Calculated properties

When triclinic C34H30N4O2 (P-1) is calculated with r²SCAN+rVV10, the mean atomic volume is 9.2 Å³/atom.

When tetragonal BrTe2Tl5 (I4/mcm) is calculated with r²SCAN+rVV10, the mean atomic volume is 32.8 Å³/atom.